Crystal & System & Method & Remark & Estimated kinetic energy of outward center-of-mass motion of escaped AlH4 for a recoil of 3.967 eV [eV] \\
\hline
(111)-oriented aluminum with 7.3 × 10¹⁴ hydrogen atoms/cm² added to its bare surface & recoil ejection of AlH from the surface, outward-normal kick to the whole AlH group, 2 Al-Al and 3 Al-H bonds to the surface, Al 1.58 Å below the highest atom, 0.83 nm² cell, 0 K & r2SCAN molecular dynamics & not checked against measurements; the fragment may still share charge with the slab where its flight was stopped & 0.01 \\